Crystal	Symmetry	Case	Method	Remark	Axial ⁶¹Ni hyperfine coupling b (A∥ = a + 2b) [MHz]
MgO	#225	Ni dopant on a Mg site, charge 0, spin 1, about Oh symmetry, nucleus: Ni with 6 O at 2.11 Å, part of the defect and with the most spin	DD-PBE0 on HSE06 geometries	transition-metal guests' couplings missed their lab check; the orbital term is left out, and may be large	0.00
α-Al2O3	R-3c	Ni on Al's site, charge 0, spin 1/2, about C1 symmetry, nucleus: Ni with 6 O at 1.87 to 2.01 Å, part of the defect and with the most spin	r2SCAN on HSE06 geometries	transition-metal guests' couplings missed their lab check; the orbital term is left out, and may be large	70.4